{"formula": "hexagonal SnV₃C₂", "sg": "P6₃/mmc", "xc": "PBEsol", "mean density of states in a window of roughly ±0.4 eV centred on EF [states/eV per atom]": 0.825, "GH [GPa]": 96.04, "isotropic Young's modulus in the Voigt–Reuss–Hill (VRH) scheme [GPa]": 248.1, "elastic stiffness constant C11 [GPa]": 339.9, "elastic stiffness constant C12 [GPa]": 128.8, "elastic stiffness constant C13 [GPa]": 128.0}
{"formula": "monoclinic Sn₂AuPd₂", "sg": "C2/m", "xc": "r2SCAN", "mean density of states in a window of roughly ±0.4 eV centred on EF [states/eV per atom]": 0.294}